AlF + H3Si–PH2 insertion reaction; MP2 (PySCF, basis: jul-cc-pV(5+d)Z); energy of reaction: -88.04 kJ mol⁻¹
Si(NH2)(SiH3) insertion into H3Si-F; CCSD(T) (Psi4, basis: cc-pV(T+d)Z); energy of reaction: -159.58 kJ mol⁻¹
GeH2 + H3Si–NH2 insertion reaction; MP2 (PySCF, basis: jun-cc-pV(Q+d)Z); energy of reaction: -116.06 kJ mol⁻¹
AlF + H3Si–SH insertion reaction; CCSD(T) (PySCF, basis: cc-pV(T+d)Z); energy of reaction: -113.37 kJ mol⁻¹
CHF + H3Si–SiH3 insertion reaction; CCSD(T) (Psi4, basis: cc-pV(T+d)Z); energy of reaction: -330.59 kJ mol⁻¹
AlCl + H3Si–OH insertion reaction; CCSD(T) (PySCF, basis: cc-pV(T+d)Z); energy of reaction: -117.52 kJ mol⁻¹
SiHCl + H3Ge–OH insertion reaction; MP2 (PySCF); energy of reaction: -291.18 kJ mol⁻¹
the insertion of Al(CH3) into H3Si-SiH3; MP2 (PySCF, basis: jun-cc-pV(Q+d)Z); energy of reaction: -115.87 kJ mol⁻¹
AlH + H3Si–NH2 insertion reaction; CCSD(T) (Psi4, basis: cc-pV(T+d)Z); energy of reaction: -164.44 kJ mol⁻¹
Al(CH3) + H3Si–OH insertion reaction; CCSD(T) (PySCF, basis: cc-pV(T+d)Z); energy of reaction: -162.79 kJ mol⁻¹
SiH2 + H3Si–SiH2CH3 insertion reaction; CCSD(T) (Psi4, basis: cc-pV(T+d)Z); energy of reaction: -221.89 kJ mol⁻¹
SiF2 + H3Si–OH insertion reaction; MP2 (Psi4, basis: jun-cc-pV(Q+d)Z); energy of reaction: -168.19 kJ mol⁻¹